## cubic NaSrAlH₆ [F-43m, cubic], [001]–[110] shear strain: +1.5%
DFT-PBEsol results
E_strained − E_unstrained: 0.206 meV/atom
stress in shear: 0.406 GPa

## beta-Sn [I4₁/amd, tetragonal], +1% isotropic strain within the (110) plane
GFN1-xTB (tight binding) results
E_strained − E_unstrained: 2.660 meV/atom
average in-plane normal stress (+ tensile, − compressive): 1.959 GPa